Computed values

1. uncharged 180° domain wall in an SnS-type monolayer of Ge2STe (Ge and S above, Ge and Te below), initial wall position between rows, 6-cell supercell containing two walls: DFT-PBEsol (remark: not checked against measurements; the wall may be at a saddle, and functionals differ widely) DW energy E_DW (negative if the striped state is preferred) 49.08 meV/Å, maximum polar displacement between domain walls normalized to the single-domain value 0.87